Ba10CuB5N12 in P4/mmm
functional: r²SCAN
ΔH_f: -1.06 eV/atom